{"compound": "rutile WO2", "space_group": "No. 136", "system": "(100) surface plane, 5.0 Å thick layer", "method": "DFT-PBEsol", "DOS near EF (about ±0.2 eV) [states/eV per atom]": 0.551}
{"compound": "Bi2SbGaTe6", "space_group": "No. 8", "method": "rev-vdW-DF2", "average layer spacing d_avg [Å]": 10.14}
{"compound": "MgZnTe2", "space_group": "R3m", "system": "(11-20) surface, 4.4 Å film", "method": "HSE06@PBE", "calculated band gap [eV]": 3.41}
{"compound": "rhombohedral As", "system": "neutral interstitial H, relative to the pure elements, supercell of 32 atoms", "method": "DFT (LDA)", "remark": "doubtful: it includes the strain energy of another functional's geometry", "formation energy E_f [eV]": 0.86}
{"compound": "ordered Sc0.6Al0.2In0.2N", "space_group": "No. 44", "method": "PET-OMat-S (machine-learned potential)", "average volume per atom [Å3/atom]": 11.3}
{"compound": "Ti-Fe compound TiFe", "system": "film, in (110) orientation,, with a thickness of about 8 Å", "method": "DFT-PBEsol", "work function [eV]": 4.60}
{"compound": "TiMo3S6Se2", "space_group": "Cm", "method": "DFT (LDA)", "calculated band gap [eV]": 0.00}
{"compound": "Mo4S5Te3", "space_group": "P3m1", "system": "neutral Mo vacancy (site 1 of 4), 36-atom cell", "method": "DFT-r2SCAN", "remark": "doubtful", "total spin magnetic moment of the cell [μB]": 0.277, "largest local magnetic moment (spin contribution) [μB]": 0.058}